First-principles data

formula, symmetry, system, method, remark, net unpaired spin inside the atomic Voronoi polyhedron [electrons]
orthorhombic hafnium oxide, Pca2_1, "Al_Hf–N_O complex, charge +1, spin 1/2, on the O site with 3 Hf at a mean 2.10 Å, about C1 symmetry, nucleus: Hf with 7 O at 2.05 to 2.27 Å, 3.06 Å from the atom with the most spin", r2SCAN on HSE06 geometries, the electron may be partly the host's own, 0.009
4H-silicon carbide, -, "Ca_Si, 4H polytype, charge -1, spin 1/2, on the quasi-cubic site of Si, about Cs symmetry, nucleus: Si with 4 C at 1.87 to 1.89 Å, 3.21 Å from the atom with the most spin", PBEsol on HSE06 geometries, -, 0.001